Simulation summary

When rs-Al0.75Sc0.25N with 6.25% Ge and 2.08% charge-compensating vacancies on the cation sites (fully relaxed, single Al32Sc12Ge3N48 SQS) is calculated with r2SCAN+rVV10, the mean Bader charge of Al is 2.53 e, the mean Bader charge of Sc is 1.90 e, the mean Bader charge of Ge is 2.10 e and the mean Bader charge of N is -2.29 e. When chromium on the aluminum site in alpha-aluminum oxide [R-3c] (total magnetic moment 2 μB for q = +1 and 3 μB for q = 0) is calculated with HSE06 (remark: such energies were too low in their lab check), the vertical emission energy if radiative (electron capture at charge +1) is 5.46 eV, the vertical photoionization energy (electron release from charge 0) is 7.71 eV, the vertical emission energy if radiative (hole capture at charge 0) is 0.40 eV and the vertical photoionization energy (hole release from charge +1) is 2.65 eV.